compound  symmetry  theory  result
Sr₂BeO₃  C2/c, No. 15  DFT-r2SCAN  energy of formation -2.90 eV per atom
Ca₄MnS₅  I4̄, No. 82  r²SCAN+rVV10  lowest optical vibration at Γ 88 cm⁻¹
Hf₃SnO₈  P1, No. 1  DFT-HSE06  calculated band gap 5.36 eV
AgGaSiO₄  R3c, No. 161  DFT-PBEsol  volume 18.5 Å³ per atom